r²SCAN predicts that Cd3Hg3Be5ZnS12 [No. 157] (-1.5% isotropic strain within the (0001) plane) has a hole eff. mass (directional harmonic avg.) of 0.470 m0, a strain energy of 3.482 meV atom⁻¹ and a mean in-plane stress σ∥ (positive = tensile) of -1.754 GPa. r²SCAN gives BaAlSi [P-6m2] (-1.5% biaxial strain in the (0001) plane) a cell volume per atom of 27 Å³/atom.